First-principles data

* BaSrFe4P2As2 (#38): HISS+SOC calculated energy band gap 0.00 eV